With HSE06, we obtain for CoAl₂SO₈ (Cmmm) ((001) biaxial strain, ε = +1.6%) a calculated electronic band gap of 1.8 eV.

With PBEsol, we obtain for Fe₂Co₃Pt (P3̄m1) ([0001] axis strained uniaxially by +2.4%) a ⟨ε⊥⟩ of -0.501 %.

With SCAN, we obtain for HfCr₂In (P4/mmm) (remark: not the ground state) a magnetic moment of 1.2 μB/atom.

With r2SCAN, we obtain for Mg₄HgO₅ (C2/m) an electron effective mass of 0.34 m_e.

Calculations on BaSrAl₄O₈ (P3̄1m) with DD-r2SCANH yield a calculated direct gap Eg,dir of 7.961 eV.

With HSE06, we obtain for sulvanite-type Cu₃TaS₄ a calculated direct gap Eg,dir of 3.437 eV.

Calculations on ScPtCo₂ (P4/mmm) with r2SCAN yield an enthalpy of formation of -0.5 eV/atom.

With rev-vdW-DF2, we obtain for Hf₂TiSSe₅ (P3m1) an electronic density of states near the Fermi level (within about 0.2 eV) of 0.143 states/eV per atom.

Calculations on Ta6MoW4Cu (Imm2) with HSE06 yield an enthalpy of formation of 0.0 eV/atom.

Calculations on Ru₂Si (Fm3̄m) with PBEsol yield an enthalpy of formation of -0.1 eV/atom.

Calculations on TiFe₆Ge₄Si₂ (P6/mmm) ([11̄00] axis strained uniaxially by +3%) with HSE06 (remark: doubtful: the run may have ended in a false, metastable or unconverged electronic or spin state) yield an electronic density of states near the Fermi level (within about 0.4 eV) of 0.310 states/eV per atom and a largest local spin magnetic moment μ_spin of 2.695 μ_B.

Calculations on TaTi3C2Si2 (Pmm2) with r2SCAN yield a volume per atom of 14 Å³/atom.